With r²SCAN with HSE06's shift, we obtain for HfZrAlYON glass (24.9 at.% Hf, 6.3 at.% Zr, 4.3 at.% Al, 3.9 at.% Y, 32.1 at.% O and 28.5 at.% N) (remark: a learned potential made the glass) a calculated Tauc optical gap of 3.36 eV and a refractive index (633 nm) of 2.408.